Calculated properties

r²SCAN ΔSCF on r²SCAN+rVV10 geometries predicts that a C atom (in C12H34N4Zr; bonded to 2 H, N and C; one of 4 alike) of reacted Zr(NEtMe)4 (turned into C12H34N4Zr (with H2 from the slab, on O)) on amorphous SiO2 bearing 4.1 OH groups per square nanometer (surface coverage 0.69 nm⁻²) (remark: not checked against measurements; one small patch, and a learned potential made the glass; the surface is metastable, as it has a lower form; other products may be lower) has a core-level C 1s binding-energy shift (relative to C bonded to 2 H, N and C in gaseous Zr(NEtMe)4) of 0.68 eV, an initial-state part of the C 1s shift (relative to C bonded to 2 H, N and C in gaseous Zr(NEtMe)4) of 1.38 eV and a final-state (screening) part of the C 1s shift (relative to C bonded to 2 H, N and C in gaseous Zr(NEtMe)4) of -0.70 eV.